Simulation summary

* cubic SiTe$_{2}$ [Pa$\bar{3}$], under uniaxial strain of -1.6% in the [111] direction: PET-OMAD-S (machine-learned potential) energy relative to the unstrained cell 0.548 meV/atom, uniaxial stress, positive in tension -0.405 GPa
* tetragonal CoTa$_{8}$ [I4/mmm], (001) in-plane biaxial strain of -2%: SevenNet-l3i5 (machine-learned potential) energy relative to the unstrained cell 8.220 meV/atom, mean in-plane stress, positive in tension -3.768 GPa
* rock-salt NbC [Fm-3m], +2.25% shear strain between [110] and [001]: MEAM (force field) energy relative to the unstrained cell 3.235 meV/atom, shear stress 3.878 GPa
* TeSe3O [P1], -1.5% biaxial strain in the (001) plane: PBEsol energy relative to the unstrained cell 2.094 meV/atom, mean in-plane stress, positive in tension -0.978 GPa
* RhCu2Al4 [Cmmm], +2% biaxial strain in the (001) plane, other dimensions held: r2SCAN (remark: doubtful) energy relative to the unstrained cell 11.58 meV/atom
* tetragonal CoMoRu$_{3}$Ti$_{3}$ [P4mm], (100) in-plane biaxial strain of +1%: CHGNet 0.3.0 (machine-learned potential) energy relative to the unstrained cell 0.886 meV/atom, mean in-plane stress, positive in tension 1.133 GPa
* rhombohedral Cd$_{6}$MgS$_{7}$ [R3m], (0001) biaxial strain, ε$_{∥}$ = +1.5%, ε$_{⊥}$ = 0: PET-OMat-S (machine-learned potential) energy relative to the unstrained cell 4.347 meV/atom, mean in-plane stress, positive in tension 1.743 GPa
* monoclinic FeNi$_{2}$ [P2/m], applied [010]–[001] shear of +5.4%: CHGNet 0.3.0 (machine-learned potential) energy relative to the unstrained cell 3.345 meV/atom, shear stress 1.892 GPa